Crystal, System, Method, Remark, log10(k_rev/s⁻¹) with zero-point energy correction at 125 °C, log10(k_rev/s⁻¹) with zero-point energy correction at 400 °C
"a C dangling bond (backed by three C, a C on a Si site of the top layer) near the interface of SiO2 on the polar faces of 4H-SiC (model 4)", "0.9 Å into the 4H-SiC from interface 1, the Si face, (0001), of 4H-SiC against SiO2, total charge +1, reaction: C-H + H on an anion → bare C + H2", HSE06 + transition-state theory with a kT/h prefactor, one path at one site in one model; this method missed its lab check, 0.9, 6.0